Computed values

chalcopyrite silver gallium telluride; PBEsol; Hill shear modulus 18.12 GPa; E_Hill 48.41 GPa; elastic stiffness c11 65.69 GPa; elastic stiffness c12 41.67 GPa; elastic stiffness c13 41.48 GPa
LuSi₂TaO₈ (space group I4̄, tetragonal); LDA (remark: doubtful: it includes the strain energy of another functional's geometry); heat of formation -3.27 eV/atom
RbCs₅F₆ (space group P3̄m1, trigonal); PBEsol; hole eff. mass (directional harmonic avg.) 2.632 m0; Hill shear modulus 11.16 GPa; E_Hill 29.27 GPa; elastic stiffness c11 39.80 GPa; elastic stiffness c12 17.25 GPa
Zr₂YKO₆ (space group Amm2, orthorhombic); LDA; hole eff. mass (directional harmonic avg.) 1.642 m0
Co₃FeS₈ (space group R3̄, rhombohedral), biaxially strained by -1% in the (0001) plane; PBE; strain along the (0001) plane normal 0.673 %
ZnPbSe₂ (space group P6̄m2, hexagonal), at a pressure of 0.5 GPa; rev-vdW-DF2; unit-cell edge length a 4.040 angstrom; lattice constant c 17.19 angstrom; density 5.885 g/cm³; ⟨dNN⟩ 2.582 angstrom; shortest Pb–neighbor distance in the first coordination shell 2.818 angstrom; maximum distance from Pb to its first-shell neighbors 2.818 angstrom
Ni₂CoFe (space group Pmma, orthorhombic); EAM (force field) (remark: without LO-TO splitting); highest phonon wavenumber at q = 0 (without LO–TO splitting) 311 1/cm
Ca2TiSnO6 (space group P4/mmm); PBE (remark: doubtful); CBM effective mass 0.66 m0